Relaxed structures from a DFT study of a P vacancy near the interface of HfO2 on In-terminated InP(001)

They can include metastable forms and reference structures, such as a clean host or a free molecule. Learned potentials proposed many of the starting structures, and made any amorphous part.

A periodic cell (H2Hf40In48O91P39, charge -3), relaxed in r2SCAN:
220
Lattice="11.8136 0 0 0 11.8136 0 -0.8021 0.7051 27.9106" pbc="T T T"
H 9.42 10.529 0.039
O 1.331 1.6 0.22
In 9.135 5.522 0.189
In 11.731 8.765 0.291
In 5.437 9.234 0.353
In 8.721 0.181 0.673
In 11.538 3.094 0.819
In 2.772 0.09 1.179
P 7.075 4.612 1.41
P 9.961 7.531 1.633
P 1.236 4.855 1.733
P 4.247 1.986 1.826
P 6.949 10.711 1.909
In 4.306 7.202 1.987
P 1.11 10.299 2.053
P 9.985 1.705 2.188
In 11.465 6.153 3.244
In 8.342 9.009 3.213
In 8.313 3.321 3.257
In 2.657 3.444 3.309
In 5.542 0.339 3.395
In 11.499 0.128 3.478
In 2.72 8.885 3.559
P 6.787 7.464 4.504
P 4.218 4.97 4.577
P 1.192 1.772 4.734
P 9.892 4.732 4.73
P 9.888 10.467 4.759
P 6.984 1.825 4.857
P 1 7.583 4.904
P 4.049 10.658 4.871
In 11.403 3.205 6.141
In 8.347 6.247 6.107
In 5.614 9.041 6.119
In 8.481 0.233 6.193
In 5.423 3.382 6.151
In 2.623 6.091 6.183
In 2.568 0.313 6.301
In 11.36 9.092 6.304
P 9.985 1.686 7.686
P 4.064 1.823 7.715
P 1.073 4.665 7.664
P 6.981 4.715 7.711
P 4.057 7.641 7.687
P 9.878 7.587 7.718
P 7.033 10.54 7.68
P 1.071 10.597 7.737
In 5.549 0.253 9.053
In 8.472 3.18 9.098
In 11.42 6.141 9.13
In 2.534 3.239 9.162
In 5.496 6.167 9.19
In 2.562 9.085 9.155
In 8.481 9.079 9.2
In 11.422 12.039 9.236
P 7.03 1.654 10.597
P 9.968 4.629 10.596
P 4.085 10.608 10.559
P 1.1 1.761 10.675
P 3.958 4.72 10.703
P 1.066 7.613 10.663
P 7.018 7.595 10.692
P 10.017 10.463 10.732
In 5.475 3.126 11.97
In 5.529 9.141 12.047
In 2.635 12.076 12.026
In -0.326 3.295 12.137
In 8.521 6.061 12.107
In 8.479 11.944 12.079
In 2.456 6.177 12.24
In 11.429 8.946 12.313
P 9.965 1.704 13.447
P 6.947 4.546 13.448
P 1.289 10.56 13.525
P 4.122 1.667 13.614
P 4.056 7.746 13.57
P 6.992 10.521 13.617
P 9.958 7.344 13.748
P 0.907 4.795 13.807
In 11.339 11.894 14.71
In 8.274 2.925 14.844
In 2.788 3.448 14.764
In 5.586 6.164 14.796
In 8.389 8.906 15
In 2.936 9.414 15.12
In 5.724 12.137 15.122
O 10.178 10.201 15.18
O 3.974 5.068 15.598
In 11.037 5.992 15.776
O 7.239 1.482 15.933
O 9.497 4.306 15.872
O 7.082 7.183 15.876
O 4.469 10.61 16.062
H 2.12 8.953 16.558
O -0.357 7.922 16.715
O 2.527 3.065 16.821
O -0.147 11.799 16.765
Hf 10.743 9.841 17.047
O 1 5.629 17.146
O 8.646 9.017 17.153
Hf 3.174 5.098 17.46
O 5.089 1.135 17.579
O 7.039 3.599 17.684
Hf 8.971 4.059 17.78
O 3.033 7.106 17.841
O 6.847 11.215 17.78
O 9.143 2.015 17.91
O 10.297 5.73 17.892
Hf 7.227 7.377 17.865
O -0.027 2.797 17.954
Hf 4.866 10.841 17.995
Hf 7.14 1.493 18.148
Hf 3.425 1.993 18.247
Hf 1.01 7.525 18.232
O 4.441 3.819 18.34
O 5.5 6.276 18.329
O 5.868 8.78 18.284
O 9.779 11.109 18.302
Hf 10.962 1.049 18.399
O 0.604 9.515 18.36
O 2.964 11.761 18.438
Hf 0.114 4.529 18.803
O 7.884 5.579 18.926
Hf 8.137 10.156 19.034
O 2.089 4.818 19.224
Hf 6.028 4.534 19.439
Hf 4.288 7.629 19.425
O 8.546 7.952 19.391
O 4.008 9.733 19.536
O 9.969 4.132 19.593
O 0.498 11.866 19.616
Hf 1.904 10.393 19.697
O 6.336 2.55 19.827
O -0.183 6.801 19.863
O 7.762 12.236 19.883
Hf 9.554 6.298 20.02
O 2.175 8.137 19.95
O 3.141 2.44 20.16
O 10.442 1.447 20.507
O 4.207 5.602 20.473
O 6.848 9.772 20.628
O 9.542 10.115 20.596
O 5.045 12.052 20.626
O 0.355 4.014 20.779
Hf 2.363 4.257 21.195
O 0.587 9.85 21.337
Hf 11.016 11.43 21.276
Hf 6.8 1.365 21.406
O 4.899 7.965 21.372
Hf 5.023 10.176 21.445
Hf 10.291 3.245 21.469
O 6.543 4.939 21.451
O 2.881 11.04 21.502
O 9.354 5.179 21.72
Hf 3.424 1.209 21.772
Hf 1.052 7.742 21.751
O 8.286 2.688 22.021
Hf 8.267 9.859 22.128
O 2.012 2.615 22.304
Hf 5.058 6.076 22.323
O 1.863 5.923 22.37
O 5.064 2.029 22.515
O 8.301 7.936 22.475
O 6.767 11.371 22.586
O 0.498 12.205 22.627
O 9.743 11.15 22.851
O 3.97 4.454 23.002
O -0.41 7.683 22.956
O 2.355 8.716 22.975
O -0.549 3.291 23.205
Hf 7.92 4.559 23.165
Hf 1.693 10.637 23.302
O 4.68 10.146 23.419
O 2.791 0.706 23.768
O 6.583 6.01 23.803
Hf 0.818 2.01 23.938
O 4.076 6.736 24.086
O 6.62 3.223 24.313
O 9.151 5.891 24.295
O 8.088 9.801 24.257
O 0.015 9.968 24.332
Hf 4.654 2.943 24.426
Hf 2.276 5.609 24.465
Hf 8.115 7.7 24.475
O 9.036 3.397 24.557
Hf 6.298 10.853 24.619
O 2.284 3.497 24.678
O 6.061 8.398 24.714
O 10.91 0.836 24.76
O 0.222 5.842 24.802
Hf 3.803 8.732 24.819
Hf 9.938 10.741 24.838
O 5.283 0.867 24.925
Hf -0.043 7.983 24.954
O 2.534 10.314 25.142
Hf 10.471 4.623 25.231
O 8.029 12 25.219
O 2.016 7.543 25.276
O 9.847 8.535 25.375
Hf 7.89 2.102 25.602
Hf 5.572 6.482 25.681
O 0.007 3.155 25.796
Hf 3.481 12.023 25.835
O 1.492 1.142 25.95
O 4.967 4.559 25.861
O 4.928 10.395 26.105
O 7.436 6.814 26.332
O 3.791 2.324 26.407
O 2.218 5.139 26.637
O 4.271 7.672 26.558
Hf -0.58 1.158 26.664
Hf 1.912 3.177 26.698
O 10.687 11.027 26.794
O 9.474 2.033 26.93
O 9.869 5.019 27.131
O 0.233 8.151 27.073
O 6.77 2.208 27.253
In 2.034 7.039 27.632
In 5.215 3.492 27.822
O 3.221 11.565 27.789

A periodic cell (H2Hf40In48O91P39, charge +3), relaxed in HSE06:
220
Lattice="11.8136 0 0 0 11.8136 0 -0.8021 0.7051 27.9106" pbc="T T T"
O 1.502 1.444 0.235
In 9.098 5.644 0.205
In 11.665 8.848 0.252
In 11.644 3.219 0.516
In 8.833 0.186 0.605
H 9.694 10.457 0.566
In 2.841 0.065 1.142
P 7.234 4.427 1.566
P 1.502 4.89 1.581
P 10.1 7.468 1.662
P 6.887 10.356 1.675
P 4.421 1.839 1.87
P 10.185 1.775 2.048
P 1.132 10.316 2.007
In 8.547 8.966 3.078
In 2.745 3.293 3.17
In 11.642 6.057 3.159
In 5.702 0.137 3.29
In 11.559 0.179 3.43
In 8.601 3.145 3.393
In 6.076 5.688 3.415
In 2.399 9.245 3.834
P 1.332 1.718 4.685
P 4.224 4.633 4.737
P 10.134 4.66 4.727
P 7.168 7.537 4.693
P 9.998 10.421 4.667
P 7.149 1.595 4.786
P 1.153 7.416 4.876
P 4.231 10.55 4.854
In 5.66 3.089 6.241
In 11.581 3.112 6.186
In 8.633 11.919 6.236
In 2.691 0.255 6.29
In 2.761 6.051 6.316
In 8.648 6.075 6.251
In 5.677 8.962 6.268
In 11.457 9.022 6.253
P 10.119 1.602 7.655
P 4.176 1.69 7.73
P 1.213 4.584 7.676
P 7.127 4.593 7.677
P 10.059 7.547 7.734
P 4.179 7.557 7.747
P 7.163 10.448 7.69
P 1.18 10.519 7.65
In 8.619 3.079 9.121
In 5.667 11.956 9.103
In 2.664 3.156 9.192
In 5.649 6.049 9.213
In -0.25 6.066 9.175
In 2.631 9.042 9.175
In 8.605 8.999 9.239
In 11.542 11.951 9.217
P 4.156 10.539 10.55
P 7.135 1.591 10.57
P 1.187 1.687 10.63
P 10.069 4.571 10.576
P 4.075 4.658 10.669
P 7.131 7.513 10.668
P 1.161 7.571 10.655
P 10.129 10.41 10.705
In 5.583 3.073 11.949
In 5.609 9.058 12.015
In 2.699 12.022 12.019
In -0.22 3.233 12.12
In 8.609 5.978 12.114
In 8.591 11.896 12.059
In 2.556 6.123 12.216
In -0.304 8.893 12.319
P 10.027 1.682 13.422
P 7.016 4.5 13.436
P 4.184 1.646 13.541
P 4.13 7.698 13.53
P 1.321 10.532 13.502
P 7.074 10.467 13.538
P 0.983 4.772 13.738
P 9.995 7.322 13.735
In 2.856 3.428 14.693
In 11.359 11.848 14.688
In 8.343 2.888 14.842
In 5.631 6.108 14.777
In 8.401 8.868 14.994
In 5.803 12.106 14.981
In 2.987 9.384 15.05
O 10.169 10.18 15.163
O 3.986 5.074 15.578
In 10.972 6.009 15.778
O 7.198 1.506 15.909
O 9.476 4.327 15.903
O 7.075 7.147 15.898
O 4.484 10.667 15.943
H 2.204 8.966 16.523
O 2.481 3.078 16.743
O -0.439 7.941 16.73
O -0.26 11.844 16.75
Hf 10.674 9.868 17.047
O 0.884 5.646 17.117
O 8.58 9.067 17.155
Hf 3.047 5.094 17.368
O 5.026 1.171 17.607
O 6.946 3.639 17.702
Hf 8.872 4.107 17.793
O 2.954 7.092 17.832
O 6.78 11.254 17.78
O 9.066 2.067 17.897
Hf 7.149 7.413 17.873
Hf 4.802 10.879 17.877
O -0.061 2.827 17.973
O 10.211 5.776 17.954
Hf 7.057 1.54 18.121
Hf 3.35 2.03 18.199
Hf 0.937 7.556 18.208
O 5.757 8.821 18.219
O 4.335 3.889 18.328
O 0.566 9.555 18.306
Hf 10.874 1.101 18.36
O 5.447 6.347 18.445
O 9.733 11.125 18.353
O 2.891 11.798 18.371
Hf 0.017 4.556 18.8
O 7.799 5.608 18.951
Hf 8.067 10.202 19.017
O 1.989 4.865 19.182
Hf 4.203 7.714 19.368
O 8.457 7.989 19.399
Hf 5.918 4.568 19.457
O 3.951 9.807 19.491
O 9.876 4.152 19.619
Hf 1.823 10.476 19.624
O 0.39 11.905 19.601
O 6.26 2.606 19.844
O -0.235 6.885 19.887
O 2.112 8.214 19.916
O 7.692 12.293 19.878
Hf 9.476 6.338 19.991
O 3.028 2.465 20.122
O 10.348 1.514 20.53
O 4.114 5.472 20.597
O 6.75 9.828 20.63
O 9.434 10.111 20.626
O 4.994 12.133 20.708
O 0.268 4.071 20.794
Hf 2.282 4.303 21.11
Hf 10.878 11.471 21.204
O 4.779 7.958 21.341
O 0.506 9.899 21.328
Hf 6.765 1.431 21.387
Hf 4.911 10.219 21.356
O 2.792 11.12 21.444
Hf 10.21 3.317 21.485
O 6.465 5.055 21.546
Hf 3.387 1.281 21.73
Hf 0.958 7.801 21.66
O 9.286 5.249 21.751
O 8.213 2.792 22.069
Hf 8.152 9.89 22.133
O 1.986 2.703 22.307
O 1.833 6.003 22.324
Hf 4.956 6.133 22.358
O 4.988 2.169 22.52
O 8.065 7.979 22.573
O 6.753 11.476 22.607
O 0.37 12.267 22.557
O 9.64 11.191 22.846
O -0.471 7.737 22.93
O 2.309 8.78 22.931
Hf 7.831 4.659 23.161
Hf 1.564 10.691 23.18
O -0.65 3.416 23.327
O 3.879 4.569 23.259
O 4.645 10.171 23.345
O 2.689 0.736 23.694
Hf 0.735 2.032 23.81
O 6.445 6.055 23.967
O 3.983 6.822 24.241
O 7.967 9.863 24.291
O -0.101 10.059 24.291
Hf 4.669 3.019 24.403
O 6.576 3.279 24.355
Hf 2.156 5.681 24.36
O 9.026 6.003 24.36
Hf 7.965 7.779 24.546
Hf 6.232 10.98 24.546
O 8.946 3.479 24.619
O 1.873 3.646 24.682
Hf 3.686 8.868 24.678
O 10.795 0.965 24.772
O 0.136 5.955 24.843
Hf 9.839 10.831 24.807
O 5.176 0.947 24.89
Hf -0.168 8.09 24.873
O 5.868 8.454 24.895
O 2.405 10.402 25.045
Hf 10.385 4.731 25.168
O 1.917 7.648 25.228
O 7.93 12.055 25.285
O 9.755 8.624 25.392
Hf 7.836 2.167 25.629
Hf 3.339 12.121 25.686
O 1.349 1.327 25.787
Hf 5.432 6.55 25.765
O 4.773 10.499 25.943
O 5.084 4.613 26.107
O 3.666 2.405 26.33
O -0.265 3.437 26.331
O 7.239 6.96 26.481
Hf 1.815 3.292 26.645
O 2.357 5.242 26.596
Hf -0.612 1.203 26.66
O 10.661 11.089 26.785
O 9.362 1.936 26.999
O 3.959 7.994 27.015
O 9.702 5.17 27.133
O 0.203 8.252 27.081
O 6.737 2.2 27.338
In 1.902 7.12 27.347
O 3.092 11.475 27.658
In 5.135 3.408 27.843
In 4.532 9.922 27.902

A periodic cell (H2Hf40In48O91P39, charge +2, net moment 1 μB), relaxed in HSE06:
220
Lattice="11.8136 0 0 0 11.8136 0 -0.8021 0.7051 27.9106" pbc="T T T"
O 1.481 1.467 0.239
In 9.101 5.67 0.186
In 5.16 9.176 0.155
In 11.691 8.854 0.259
In 11.676 3.257 0.514
In 8.871 0.227 0.664
H 9.895 10.566 0.805
In 2.83 0.122 1.175
P 7.231 4.468 1.554
P 1.517 4.925 1.583
P 6.967 10.479 1.635
P 10.101 7.493 1.658
P 4.431 1.885 1.878
P 1.129 10.353 2.007
P 10.215 1.859 2.062
In 8.57 9.065 3.042
In 2.768 3.347 3.175
In 11.659 6.101 3.152
In 5.779 0.193 3.269
In 6.053 5.809 3.34
In 11.57 0.223 3.42
In 8.608 3.22 3.385
In 2.53 9.225 3.701
P 1.355 1.756 4.681
P 4.259 4.697 4.723
P 10.157 4.71 4.732
P 7.202 7.6 4.664
P 10.029 10.465 4.676
P 7.181 1.66 4.795
P 1.211 7.475 4.832
P 4.276 10.593 4.815
In 5.681 3.148 6.228
In 11.6 3.146 6.176
In 8.662 6.132 6.23
In 5.702 9.002 6.238
In 11.515 9.061 6.221
In 8.654 11.96 6.23
In 2.724 0.273 6.256
In 2.777 6.094 6.292
P 1.215 10.554 7.646
P 10.142 1.636 7.657
P 4.199 1.722 7.708
P 1.236 4.621 7.667
P 7.153 4.641 7.674
P 4.204 7.594 7.732
P 10.097 7.59 7.711
P 7.183 10.481 7.684
In 8.634 3.111 9.113
In 5.682 11.986 9.09
In 2.682 3.178 9.173
In -0.237 6.096 9.162
In 5.664 6.083 9.203
In 8.631 9.027 9.22
In 2.655 9.066 9.167
In -0.25 11.974 9.209
P 4.177 10.564 10.549
P 7.152 1.614 10.565
P 1.208 1.71 10.625
P 10.088 4.596 10.573
P 4.094 4.677 10.659
P 7.155 7.54 10.659
P 1.179 7.593 10.651
P 10.148 10.431 10.704
In 5.592 3.085 11.945
In 5.628 9.075 12.011
In 2.711 12.038 12.018
In -0.207 3.247 12.116
In 8.617 5.994 12.111
In 8.599 11.91 12.057
In 2.567 6.132 12.207
In -0.292 8.906 12.319
P 10.04 1.691 13.423
P 7.024 4.51 13.434
P 4.199 1.654 13.546
P 4.144 7.708 13.52
P 1.333 10.547 13.504
P 7.083 10.48 13.547
P 0.998 4.781 13.736
P 10.005 7.327 13.739
In 2.864 3.432 14.7
In 11.364 11.852 14.697
In 8.339 2.881 14.84
In 5.628 6.11 14.778
In 8.406 8.87 14.999
In 5.797 12.102 15.008
In 2.994 9.383 15.051
O 10.178 10.179 15.166
O 3.989 5.076 15.589
In 10.962 6.005 15.794
O 7.202 1.503 15.916
O 9.469 4.315 15.904
O 7.075 7.143 15.896
O 4.481 10.657 15.964
H 2.191 8.923 16.499
O 2.486 3.067 16.746
O -0.447 7.932 16.739
O -0.254 11.838 16.758
O 0.882 5.637 17.124
Hf 10.679 9.864 17.052
O 8.583 9.059 17.153
Hf 3.049 5.084 17.384
O 5.027 1.157 17.612
O 6.943 3.62 17.716
Hf 8.869 4.09 17.798
O 2.951 7.08 17.846
O 6.781 11.243 17.787
O 9.063 2.051 17.91
O 10.202 5.759 17.95
Hf 7.141 7.399 17.875
Hf 4.803 10.861 17.906
O -0.072 2.819 17.972
Hf 7.057 1.524 18.14
Hf 3.351 2.015 18.208
Hf 0.935 7.543 18.216
O 5.755 8.808 18.221
O 4.335 3.873 18.335
O 0.575 9.544 18.303
Hf 10.876 1.09 18.375
O 5.445 6.332 18.446
O 9.733 11.115 18.356
O 2.894 11.782 18.385
Hf 0.01 4.546 18.809
O 7.795 5.592 18.954
Hf 8.066 10.182 19.022
O 1.983 4.837 19.187
Hf 4.199 7.691 19.395
O 8.453 7.971 19.392
Hf 5.917 4.552 19.466
O 3.951 9.787 19.512
O 9.87 4.139 19.62
Hf 1.825 10.454 19.64
O 0.392 11.89 19.609
O 6.257 2.582 19.858
O -0.247 6.861 19.88
O 2.102 8.195 19.925
O 7.685 12.268 19.896
Hf 9.464 6.321 20.004
O 3.033 2.453 20.127
O 10.347 1.496 20.529
O 4.097 5.5 20.578
O 6.744 9.803 20.621
O 9.432 10.09 20.625
O 4.976 12.11 20.696
O 0.256 4.057 20.8
Hf 2.27 4.285 21.124
Hf 10.872 11.448 21.213
O 0.495 9.881 21.322
Hf 6.74 1.393 21.402
O 4.782 7.957 21.362
Hf 4.919 10.209 21.4
Hf 10.191 3.295 21.491
O 6.441 5.012 21.537
O 2.784 11.094 21.458
Hf 3.362 1.254 21.736
O 9.259 5.218 21.748
Hf 0.943 7.786 21.673
O 8.198 2.751 22.075
Hf 8.141 9.871 22.132
O 1.955 2.669 22.295
O 1.806 5.98 22.322
Hf 4.942 6.119 22.362
O 4.971 2.12 22.528
O 8.079 7.957 22.546
O 6.683 11.399 22.614
O 0.36 12.236 22.568
O 9.613 11.193 22.84
O -0.501 7.718 22.921
O 2.271 8.755 22.942
O 3.856 4.53 23.224
Hf 7.803 4.623 23.17
Hf 1.56 10.665 23.202
O 11.133 3.384 23.326
O 4.58 10.163 23.386
O 2.676 0.723 23.706
Hf 0.715 2.002 23.819
O 6.434 6.046 23.933
O 3.969 6.799 24.198
O 6.54 3.25 24.35
O 9.004 5.965 24.34
O 7.969 9.831 24.276
O -0.126 10.032 24.281
Hf 4.634 2.983 24.4
Hf 2.134 5.659 24.362
Hf 7.953 7.747 24.524
O 8.906 3.448 24.64
Hf 6.191 10.878 24.6
O 1.855 3.619 24.665
Hf 3.655 8.828 24.731
O 10.772 0.946 24.776
O 0.106 5.926 24.817
O 5.88 8.468 24.848
Hf 9.818 10.81 24.808
O 5.179 0.892 24.918
Hf -0.19 8.061 24.873
O 2.373 10.376 25.075
Hf 10.36 4.702 25.165
O 1.883 7.614 25.211
O 7.898 11.995 25.306
O 9.736 8.584 25.393
Hf 7.787 2.116 25.63
Hf 3.341 12.082 25.714
O 1.32 1.306 25.788
Hf 5.401 6.55 25.766
O 4.73 10.436 26.033
O 5.037 4.611 26.083
O 3.652 2.391 26.306
O -0.291 3.411 26.32
O 7.229 6.94 26.454
Hf 1.8 3.263 26.632
O 2.292 5.213 26.587
Hf -0.637 1.185 26.666
O 3.985 7.822 26.823
O 10.637 11.066 26.77
O 9.327 1.892 26.993
O 9.712 5.187 27.127
O 0.212 8.246 27.076
O 6.732 2.238 27.341
In 1.926 7.114 27.355
O 3.069 11.569 27.678
In 5.123 3.429 27.831

A periodic cell (H2Hf40In48O91P39, charge +2, net moment 1 μB), relaxed in HSE06:
220
Lattice="11.8136 0 0 0 11.8136 0 -0.8021 0.7051 27.9106" pbc="T T T"
In 5.209 9.193 0.103
O 1.49 1.476 0.235
In 9.108 5.68 0.197
In 11.705 8.888 0.27
In 11.659 3.246 0.518
In 8.862 0.221 0.641
H 9.836 10.538 0.735
In 2.828 0.108 1.162
P 7.231 4.486 1.558
P 1.514 4.909 1.571
P 6.944 10.423 1.626
P 10.124 7.493 1.656
P 4.438 1.865 1.866
P 1.146 10.34 2.015
P 10.205 1.834 2.062
In 8.573 9.026 3.044
In 2.776 3.332 3.162
In 11.68 6.1 3.161
In 5.759 0.159 3.274
In 6.014 5.831 3.33
In 11.583 0.201 3.417
In 8.605 3.218 3.38
In 2.728 9.04 3.458
P 1.356 1.75 4.667
P 4.257 4.68 4.718
P 10.163 4.703 4.719
P 7.201 7.586 4.668
P 10.024 10.454 4.66
P 7.182 1.643 4.771
P 1.262 7.498 4.776
P 4.252 10.554 4.775
In 2.727 0.241 6.217
In 5.687 3.132 6.213
In 11.607 3.144 6.166
In 8.673 6.124 6.224
In 5.699 9.014 6.218
In 11.555 9.055 6.17
In 8.658 11.954 6.217
In 2.769 6.097 6.266
P 10.146 1.633 7.644
P 1.22 10.548 7.63
P 4.195 1.703 7.68
P 1.241 4.622 7.653
P 7.157 4.631 7.658
P 4.209 7.59 7.711
P 10.12 7.597 7.679
P 7.186 10.48 7.672
In 8.642 3.111 9.101
In 2.694 3.174 9.149
In -0.232 6.1 9.145
In 2.665 9.064 9.147
In 5.685 11.988 9.075
In 5.67 6.085 9.182
In 8.648 9.025 9.194
In -0.24 11.972 9.191
P 4.182 10.565 10.536
P 7.156 1.616 10.553
P 1.216 1.713 10.608
P 10.095 4.601 10.561
P 4.101 4.677 10.64
P 7.167 7.542 10.639
P 1.187 7.596 10.638
P 10.155 10.434 10.688
In 5.601 3.094 11.931
In 5.64 9.078 11.992
In 8.609 11.915 12.041
In 2.719 12.044 12.003
In -0.196 3.252 12.1
In 8.626 6 12.098
In 2.578 6.136 12.19
In -0.282 8.911 12.303
P 10.046 1.7 13.412
P 7.033 4.518 13.425
P 4.205 1.665 13.534
P 4.155 7.715 13.507
P 7.093 10.485 13.532
P 1.34 10.555 13.493
P 1.007 4.789 13.724
P 10.012 7.337 13.729
In 2.874 3.445 14.692
In 11.372 11.862 14.686
In 8.35 2.894 14.833
In 5.64 6.12 14.768
In 8.415 8.881 14.992
In 3.006 9.395 15.036
In 5.812 12.115 14.983
O 10.184 10.192 15.162
O 3.999 5.091 15.585
In 10.97 6.022 15.785
O 7.205 1.519 15.911
O 9.476 4.331 15.901
O 7.082 7.153 15.897
O 4.491 10.679 15.948
H 2.212 8.945 16.493
O 2.492 3.088 16.742
O -0.44 7.95 16.737
O -0.252 11.858 16.75
Hf 10.684 9.882 17.048
O 0.888 5.656 17.117
O 8.586 9.078 17.15
Hf 3.054 5.104 17.376
O 5.032 1.18 17.617
O 6.946 3.642 17.713
Hf 8.871 4.113 17.793
O 2.958 7.101 17.842
O 6.786 11.264 17.784
O 9.069 2.073 17.905
O 10.208 5.78 17.947
Hf 7.147 7.419 17.873
Hf 4.808 10.885 17.888
O -0.058 2.836 17.973
Hf 7.061 1.547 18.134
Hf 3.353 2.038 18.205
Hf 0.941 7.564 18.213
O 5.755 8.83 18.211
O 4.337 3.897 18.336
O 0.583 9.565 18.298
Hf 10.88 1.11 18.366
O 9.738 11.135 18.351
O 2.897 11.804 18.375
O 5.451 6.357 18.459
Hf 0.016 4.566 18.803
O 7.799 5.614 18.954
Hf 8.072 10.205 19.017
O 1.988 4.87 19.184
Hf 4.206 7.727 19.384
O 8.458 7.994 19.391
Hf 5.918 4.576 19.473
O 3.96 9.818 19.505
O 9.876 4.16 19.616
Hf 1.83 10.48 19.634
O 0.395 11.911 19.602
O 6.264 2.609 19.858
O -0.238 6.885 19.879
O 2.112 8.222 19.921
O 7.69 12.293 19.891
Hf 9.472 6.342 19.997
O 3.027 2.472 20.125
O 10.352 1.52 20.526
O 4.11 5.486 20.599
O 6.75 9.826 20.619
O 9.438 10.114 20.622
O 4.985 12.141 20.704
O 0.262 4.081 20.795
Hf 2.276 4.312 21.119
Hf 10.879 11.475 21.209
O 0.505 9.906 21.324
Hf 6.753 1.423 21.4
O 4.779 7.972 21.354
Hf 4.925 10.237 21.389
Hf 10.2 3.32 21.488
O 6.456 5.05 21.549
O 2.792 11.122 21.453
Hf 3.374 1.285 21.738
O 9.272 5.245 21.746
Hf 0.956 7.808 21.673
O 8.207 2.782 22.076
Hf 8.149 9.895 22.128
O 1.974 2.705 22.305
O 1.829 6.007 22.328
Hf 4.95 6.141 22.37
O 4.981 2.161 22.528
O 8.077 7.982 22.552
O 6.7 11.432 22.607
O 0.37 12.269 22.56
O 9.623 11.216 22.837
O -0.481 7.739 22.926
O 2.284 8.781 22.947
Hf 7.818 4.655 23.173
Hf 1.566 10.695 23.193
O -0.665 3.412 23.321
O 3.875 4.568 23.261
O 4.599 10.182 23.375
O 2.683 0.745 23.702
Hf 0.726 2.033 23.82
O 6.442 6.072 23.955
O 3.982 6.833 24.23
O 9.016 5.995 24.345
O 7.973 9.86 24.276
O -0.114 10.061 24.279
Hf 4.655 3.015 24.409
O 6.56 3.28 24.359
Hf 2.15 5.687 24.375
Hf 7.964 7.777 24.531
O 8.928 3.476 24.633
Hf 6.206 10.922 24.585
O 1.86 3.649 24.677
Hf 3.666 8.867 24.724
O 10.79 0.971 24.772
O 0.122 5.957 24.831
Hf 9.829 10.834 24.805
O 5.181 0.923 24.907
Hf -0.172 8.093 24.879
O 5.883 8.492 24.871
O 2.383 10.408 25.066
Hf 10.374 4.732 25.172
O 1.905 7.645 25.235
O 7.911 12.032 25.295
O 9.748 8.614 25.381
Hf 7.813 2.149 25.632
Hf 3.344 12.117 25.707
O 1.339 1.331 25.792
Hf 5.419 6.579 25.78
O 4.745 10.476 26.008
O 5.066 4.642 26.104
O 3.663 2.417 26.311
O -0.277 3.433 26.318
O 7.242 6.973 26.465
Hf 1.81 3.292 26.643
O 2.328 5.245 26.589
Hf -0.62 1.203 26.665
O 10.64 11.089 26.764
O 3.984 7.933 26.919
O 9.347 1.92 26.994
O 9.709 5.192 27.128
O 0.207 8.268 27.076
O 6.74 2.237 27.339
In 1.909 7.129 27.381
O 3.076 11.536 27.67
In 5.144 3.449 27.848
